[r2SCAN] TiGa₂Al in I4̄m2, No. 119: computed band gap = 0.00 eV
[LDA] Nb₂B in R3m, No. 160: density of states within about 0.2 eV of the Fermi level = 0.789 states/eV per atom
[LDA] PbSr₃S₄ in P4/mmm, No. 123, at the lattice parameters of BaSr₃S₄: lowest optical phonon at the zone centre (negative if imaginary) = 40.13 cm⁻¹
[PBEsol] RbCuZnSe₂ in Cmme, No. 67: bulk modulus = 23 GPa
[HSE06] Ba₂Cu₃AgO₄ in C2/m, No. 12, pressurized to 1.5 GPa: lattice constant a = 11.55 Å, lattice constant b = 5.651 Å, lattice constant c = 5.839 Å, density = 6.292 g/cm³, mean distance to the nearest neighbour = 1.997 Å, shortest distance from Ba to its first shell of neighbours = 2.555 Å
[PET-OMAD-S (machine-learned potential)] ordered Ba₀.₅Sr₀.₅PdZn in P3̄m1, No. 164: lowest optical phonon at the zone centre (negative if imaginary) = 62.63 cm⁻¹
[PBEsol] Nb₆RuSn in Pm3̄, No. 200: formation energy = -0.19 eV/atom
[mBEEF] ordered AlP₀.₆Sb₀.₄ in R3m, No. 160: volume = 23.7 Å³/atom